1. ZrSi7 (Cmcm): r²SCAN total magnetic moment per atom 0.00 μB/atom
2. InGaTeSe (Pnma): r²SCAN total magnetic moment per atom 0.00 μB/atom
3. Zr15WO9N16 (P1): r²SCAN total magnetic moment per atom 0.00 μB/atom
4. ZnGa2GeAsP3 (Cmc21): r²SCAN total magnetic moment per atom 0.00 μB/atom
5. RhPd3ZnIn3 (P4/nmm): r²SCAN total magnetic moment per atom 0.00 μB/atom
6. cobalt monotelluride (P-3m1): r²SCAN total magnetic moment per atom 0.14 μB/atom
7. Ni3GaGeSi4 (P3m1): revTPSS total magnetic moment per atom 0.00 μB/atom
8. rubidium bromide (Cmcm): r²SCAN+rVV10 total magnetic moment per atom 0.00 μB/atom
9. AgBe2GaTe4 (I-4): HSE06+D3 total magnetic moment per atom 0.00 μB/atom
10. CsTh2As2P (P-3m1): r²SCAN+rVV10 total magnetic moment per atom 0.00 μB/atom
11. Ni18TlAl12Te2 (P4/mmm): r²SCAN total magnetic moment per atom 0.00 μB/atom
12. LiBi2Te4 (R-3m): r²SCAN+rVV10 total magnetic moment per atom 0.00 μB/atom
13. NaIn7As6Te2 (P-4m2): r²SCAN total magnetic moment per atom 0.00 μB/atom
14. Sc2Ni2Sn (P4/mbm): r²SCAN total magnetic moment per atom 0.00 μB/atom
15. calcium molybdenum oxide (Pbcn): r²SCAN total magnetic moment per atom 0.00 μB/atom
16. UHf3C4 (C2/m): r²SCAN (remark: the magnetic order is undecided) total magnetic moment per atom 0.00 μB/atom
17. LiSn2O3(OH)3 (Pnma): r²SCAN+rVV10 total magnetic moment per atom 0.00 μB/atom
18. FeCo2Pt3 (Cmmm): r²SCAN total magnetic moment per atom 1.42 μB/atom
19. RbPt3In5Ga (Pmmn): r²SCAN total magnetic moment per atom 0.00 μB/atom
20. B20 manganese silicide (P213): r²SCAN total magnetic moment per atom 1.01 μB/atom; vs experiment: saturation moment per atom 0.2 μB (below Curie temperature)
21. Zn2SnSiP4 (I-4): r²SCANh total magnetic moment per atom 0.00 μB/atom
22. Si2O3Cl2 (C2): r²SCAN+rVV10 total magnetic moment per atom 0.00 μB/atom
23. Zr5CSb3 (P63/mcm): GGA-PBEsol total magnetic moment per atom 0.00 μB/atom
24. Y11PaTa3MoO28 (P2): r²SCAN total magnetic moment per atom 0.00 μB/atom